{"formula": "elementary step RuOF* → RuO* + F* on Zn-covered Ru(0001) with 13.8 preadsorbed Zn atoms per nm²", "case": "1.02 nm² cell", "xc": "harmonic transition-state theory on optB88-vdW//rev-vdW-DF2", "remark": "the same calculation in rev-vdW-DF2 missed its lab check on clean surfaces' barriers; the surface itself rearranges", "log10 k_b (s⁻¹ per site, unit coverages) at 300 °C": 6.4}
{"formula": "the reaction MoCp2Cl2* + Al(CH3)3* → MoCp2Cl* + Al(CH3)3Cl* on Mo(110)", "xc": "harmonic transition-state theory on r2SCAN+rVV10//rev-vdW-DF2", "remark": "the same calculation in rev-vdW-DF2 missed its lab check on barriers; a pose with a barely broken bond is lower; the barrier may be far too high, as the path may not begin at the reactant's lowest pose; DFT didn't follow the whole path", "log10 k_b (s⁻¹ per site, unit coverages) at 300 °C": -16.2}
{"formula": "elementary step SiH₃CH₃* → CH₃* + SiH₃* over the Si termination of C49-TiSi₂(021) indexed with a < c < b", "xc": "harmonic transition-state theory on RPBE//rev-vdW-DF2", "log10 k_b (s⁻¹ per site, unit coverages) at 300 °C": -8.5, "log10 of the fraction of gas-phase collisions with the surface that lead to reaction at 300 °C": -20.7}
{"formula": "HI* dissociation into H* and I* on O-precovered, Si-terminated tetragonal MoSi₂(112) (14.5 O/nm²)", "case": "1.24 nm² cell", "xc": "harmonic transition-state theory on rev-vdW-DF2", "remark": "this method missed its lab check on clean surfaces' barriers; the surface itself rearranges; the layer has a lower arrangement that the search missed; may include a further rebuilding of the surface; the products may have a lower form, or attract", "log10 k_b (s⁻¹ per site, unit coverages) at 300 °C": -0.7}